DFT results

- Sn3PtSe8 (R-3m): DFT-PBEsol atomic volume 25.7 Å^3/atom